Computed values

formula & system & method & remark & ²⁹Si principal hyperfine coupling constant (smallest in magnitude) [MHz] & ²⁹Si principal hyperfine coupling constant (intermediate in magnitude) [MHz] & silicon-29 hyperfine interaction along the principal axis of strongest coupling [MHz] \\
\hline
diamond cubic silicon & Cu–Zn defect pair (Cu$_\text{i}$–Zn$_\text{Si}$), charge 0, spin 1/2, about Cs symmetry, nucleus: Si with 4 Si at 2.36 to 2.37 Å, 2.36 Å from the atom with the most spin, mean of 2 alike & DFT-HSE06 & the isotropic part lacks core polarization & -1.69 & -2.67 & -14.8 \\